First-principles data

L12 Co3Ti was studied in WC, where its magnetic moment per atom equals 0.57 μB per atom. Within BEEF-vdW, InFe6Si (R-3m, no. 166) is found to have a magnetic moment per atom of 1.44 μB per atom. MoMn2N (R-3m, no. 166) was studied in r2SCAN (remark: not the ground state), where its magnetic moment per atom equals 1.31 μB per atom. Within PBEsol, Cu14MoV (Imm2, no. 44) is found to have a magnetic moment per atom of 0.12 μB per atom. Within HSE06+D3, O (P4_2/mnm, no. 136) (under 4.5 GPa) is found to have a magnetic moment per atom of 1.00 μB per atom. Au2Pd6V (C2/m, no. 12) (sheared by +4.5% between the [001] and [010] axes) was studied in r2SCAN, where its magnetic moment per atom equals 0.21 μB per atom. MoAg2 (Immm) was studied in r2SCAN (remark: doubtful), where its magnetic moment per atom equals 0.40 μB per atom. Co6Al5Si (Cmmm) was studied in PBEsol, where its magnetic moment per atom equals 0.10 μB per atom. Within EV93, Al2Rh3Fe (P4/mmm, no. 123) (biaxially strained by -2.4% in the (001) plane) is found to have a magnetic moment per atom of 0.67 μB per atom. Within vdW-DF, Fe4CuV5 (P4/mmm, no. 123) is found to have a magnetic moment per atom of 0.11 μB per atom. Within PBEsol, Ni4Pt2PdFe (P-4m2, no. 115) (under 6 GPa) is found to have a magnetic moment per atom of 0.82 μB per atom. FeBa4 (Pm-3m, no. 221) was studied in r2SCAN, where its magnetic moment per atom equals 0.45 μB per atom. Within TPSS, ReRb3H6 (Fm-3m, no. 225) is found to have a magnetic moment per atom of 0.20 μB per atom. C2H8MnN2O4Te2 (P2_1/c, no. 14) (under 8 GPa) was studied in revM11, where its magnetic moment per atom equals 0.26 μB per atom. Au2NpGe2 (I4/mmm, no. 139) (+0.75% [100] uniaxial strain) was studied in HLE17 (remark: not the ground state; doubtful: the cells may be in different spin or electronic states, so their differences needn't come from the stated change), where its magnetic moment per atom equals 0.92 μB per atom. Within TM, MnRhCoAl (F-43m) is found to have a magnetic moment per atom of 1.01 μB per atom. Within AM05, CsOsF6 (R-3m) (+1% uniaxial strain along [1-100]) is found to have a magnetic moment per atom of 0.38 μB per atom. Within HISS, V2TiHf2Se10 (P-3m1, no. 164) is found to have a magnetic moment per atom of 0.20 μB per atom. Within HSE03, Ni2PdPtFe4 (Cmmm, no. 65) (under 2.5 GPa) is found to have a magnetic moment per atom of 1.82 μB per atom. Co6ZnGe (P4/mmm) (spins ferromagnetic) was studied in LDA, where its magnetic moment per atom equals 0.94 μB per atom. Within HSE06, CrSCl (Pmmn, no. 59) (biaxially strained by -0.5% in the (001) plane) is found to have a magnetic moment per atom of 1.00 μB per atom. MnPt (P4/mmm, no. 123) (biaxially strained by +3% in the (100) plane) was studied in HSE06, where its magnetic moment per atom equals 0.00 μB per atom. H6NiO3F3 (R3m) was studied in HLE17, where its magnetic moment per atom equals 0.08 μB per atom. ordered MnIn0.5Ga0.5 (P4/mmm, no. 123) was studied in TM, where its magnetic moment per atom equals 1.35 μB per atom. Al3FeMn2 (P4/mmm, no. 123) (biaxially strained by -1% in the (001) plane) was studied in SOGGA, where its magnetic moment per atom equals 0.00 μB per atom. Within BEEF-vdW, Mn2TaSc2 (Cmmm, no. 65) is found to have a magnetic moment per atom of 0.25 μB per atom. AlCr2YO6 (R3, no. 146) (R3-type order, 100% pairs of dissimilar atoms) was studied in r2SCAN, where its magnetic moment per atom equals 0.60 μB per atom. Fe5B2 (Cmmm, no. 65) was studied in r2SCAN, where its magnetic moment per atom equals 1.75 μB per atom. Within HSE12s, InZn2Gd2 (P4/mbm, no. 127) is found to have a magnetic moment per atom of 3.07 μB per atom. Al4CoGd2Ge2 (I4/mmm, no. 139) was studied in N12, where its magnetic moment per atom equals 1.52 μB per atom. GaAlMn2N (P4/mmm, no. 123) (in the unit cell of Mn2RuGaN) was studied in HSE06, where its magnetic moment per atom equals 1.44 μB per atom. Fe6InGe (P4/mmm) (on the lattice of Fe6AlGe) was studied in r2SCAN, where its magnetic moment per atom equals 1.83 μB per atom.